Compound  System  Method  Remark  Ga 1s binding energy shift without final-state effects, relative to the Ga average in the defect-free film [eV]  ΔE<sub>B</sub>(Ga 1s, initial state) with respect to the same site in the defect-free cell [eV]
InGaZnO<sub>4</sub> (amorphous, low density, 5.53 g/cm³)  Ga atom (bonded to 4 O; 2.85 Å from the defect) at an O vacancy holding two H (charge +2; as one H on metal and a hydroxyl; the missing O was bonded to 2 In and 2 Zn; nearest metals In at 1.9 Å, In at 2.1 Å, Zn at 2.4 Å, Zn at 3.1 Å and Ga at 3.6 Å)  r2SCAN  not checked against measurements; a learned potential made the glass; without the cell's charged background, about 0.2 eV higher per unit of positive charge; with the core hole its sign may differ  -0.43  0.11